DFT results

At the r2SCAN ΔSCF on r2SCAN+rVV10 geometries level, a surface Ir atom (bonded to 9 Ir, and to N of the adsorbate; 0.2 Å above the adsorbate-free surface's top heavy atom) beside intact adsorbed SiMe3(NMe2) on Ir(111) (clean surface) (adsorption density 0.98 nm⁻²) (remark: its lab check passed, but had no case like this) shows a binding energy of the Ir 4f7/2 photoemission line (zero at the Fermi level, calibrated using one measured line) of 60.55 eV, a binding energy offset of the iridium 4f7/2 photoemission peak from the substrate's own peak of -0.26 eV, an Ir 4f7/2 XPS shift due to initial-state effects, measured from the substrate's own peak of -0.31 eV and an Ir 4f7/2 core-level shift from the substrate line (final-state part only) of 0.05 eV.

According to TASK on r2SCAN geometries, the (0001) lamella of four cubic-stacked layers in ZnO (zinc oxide) (No. 186) (both interfaces combined, period 52 Å) (remark: not checked against measurements) has a computed BGN of 0.184 eV, a ΔE_v relative to the perfect crystal of 0.096 eV and a CBM shift relative to the perfect crystal of -0.087 eV.

At the RPBE-D3//r2SCAN+rVV10 level, EtOH adsorbed on bare amorphous InGaZnO4 (0.86 intact molecules per nm²) (remark: not checked against measurements; one small patch, and a learned potential made the glass) shows an adsorption energy E_ads (negative = exothermic) of -1.45 eV.

At the r²SCAN level, an In vacancy with added 3 H near the interface of amorphous Al2O3 on bixbyite In2O3(001) (3.7 Å into the bixbyite In2O3 from interface 1) (remark: one site in one model; this method missed its lab check) shows a relaxed O-H bond length, charge 0 of 0.970 angstrom, an oxygen–hydrogen harmonic stretching wavenumber, charge state 0 of 3689 cm-1, an anharmonic ν̃(O–H) stretch, charge state 0 of 3510 cm-1, a harmonic O-D stretching-mode wavenumber in the 0 charge state of 2686 cm-1 and an anharmonic O-D stretch wavenumber at charge state 0 of 2590 cm-1.

At the CCSD(T)//ωB97X-D3(BJ) level, the gas-phase dissociative electron attachment e⁻ + C2F2 → C2F⁻ + F (parent molecule: difluoroacetylene) (remark: not checked against measurements) shows a thermochemical threshold at 0 K of 2.10 eV.

At the r2SCAN+rVV10 on rev-vdW-DF2 geometries level, an ordered monolayer of the thiol C10H5F17S (R-SH → RS* + H*, R = 1H,1H,2H,2H-perfluorodecyl, H* on a surface anion) on bare (101)-oriented anatase TiO₂ substrate (coverage 2.58 molecules nm⁻², 1 per surface cell) (remark: not checked against measurements; protons moved, so the layer isn't quite the equation's product) shows a reaction energy per molecule relative to the uncoated surface and gas-phase molecules (negative = favorable) of -1.72 eV.

At the r2SCAN with HSE06 band edges level, La at the Si position (La(Si)) in beta-silicon carbide (remark: such peaks were too low in GaN; this method missed its lab check on levels) shows an E_em (radiative h⁺ capture, initial charge -1) of 1.09 eV.

At the transition-state theory on rev-vdW-DF2//r2SCAN+rVV10 level, MoO2Cl2 adsorbed on a full inhibitor layer of butyl(dimethylamino)dimethylsilane (bound by SiMe2(nBu)(NMe2) + H* → SiC6H15* + C2H7N; 2.7 per nm²), less one molecule per cell, on amorphous Al₂O₃ film surface with an areal OH density of 7.2/nm² (1.11 nm² supercell) (remark: not checked against measurements; one patch of a glass that a learned potential made; the reference layer relaxed to a lower form; the slab has a lower form; with estimated vibrations) shows an Arrhenius E_des for intact molecular desorption at 400 °C of 0.72 eV, a log10 of the molecular desorption rate constant in s⁻¹ at 250 °C of 11.3 and a log10 of the molecular desorption rate constant in s⁻¹ at 400 °C of 12.8.